## chalcopyrite CdSnSb2, at 300 K
r²SCAN+rVV10 results
frequency at which the normalised accumulated lattice thermal conductivity reaches 50%: 23 1/cm
frequency at which the normalised accumulated lattice thermal conductivity reaches 90%: 64 1/cm

## Sr2Si2O5(OH)2·H2O (space group Fdd2), at 300 K
r²SCAN results
frequency at which the normalised accumulated lattice thermal conductivity reaches 50%: 58 1/cm
frequency at which the normalised accumulated lattice thermal conductivity reaches 90%: 153 1/cm

## weberite-type Ag2NiCrF7 (space group Imma), at 300 K
r²SCAN+U results
frequency at which the normalised accumulated lattice thermal conductivity reaches 50%: 78 1/cm
frequency at which the normalised accumulated lattice thermal conductivity reaches 90%: 433 1/cm

## molybdenum trioxide (space group P63/m), at 300 K
r²SCAN results
frequency at which the normalised accumulated lattice thermal conductivity reaches 50%: 61 1/cm
frequency at which the normalised accumulated lattice thermal conductivity reaches 90%: 441 1/cm